Simulation summary

[harmonic transition-state theory on RPBE//rev-vdW-DF2] *C2H5 + *O → *CH3CH + *OH on Mo(111): log10 of the forward rate constant in s⁻¹ (200 °C, per site at unit coverages) = 4.0, log10 of the forward rate constant in s⁻¹ (300 °C, per site at unit coverages) = 5.6, log10 of the forward rate constant in s⁻¹ (400 °C, per site at unit coverages) = 6.7, log10 of the backward rate constant in s⁻¹ (300 °C, per site at unit coverages) = 7.7
[harmonic transition-state theory on RPBE//rev-vdW-DF2] the reaction CH2CC* + O* → CHCC* + OH* on Ru(10-15) (remark: a much lower path may exist): log10 of the forward rate constant in s⁻¹ (200 °C, per site at unit coverages) = -7.2, log10 of the forward rate constant in s⁻¹ (300 °C, per site at unit coverages) = -3.7, log10 of the forward rate constant in s⁻¹ (400 °C, per site at unit coverages) = -1.1, log10 of the backward rate constant in s⁻¹ (300 °C, per site at unit coverages) = 0.3